Computed values

LDA+SOC predicts that a neutral sulfur self-interstitial (S_i) in Pb3SnSSe3 (Pmm2) (32-atom supercell, referenced to the pure elements) (remark: doubtful: it includes the strain energy of another functional's geometry) has a formation energy E_f of 0.53 eV.
DFT-PBEsol predicts that a neutral Sr-on-Li antisite in Li2SrSnSe4 (I-42m) (32-atom cell, from the pure elements) has a formation energy E_f of -0.19 eV.